DFT results

ordered WS0.5Se1.5 (P-6m2), -3% uniaxial strain along [11-20], other dimensions held by PBE+D3(BJ) => calculated E_g (direct) 1.261 eV
NbPO5 (C2/c) by PBEsol => calculated E_g (direct) 2.962 eV
CaMgCl4 (C2/m), -1% uniaxial strain along [010] by r2SCAN0 => calculated E_g (direct) 7.648 eV
lutetium orthotantalate (P-4m2) by HSEsol => calculated E_g (direct) 4.168 eV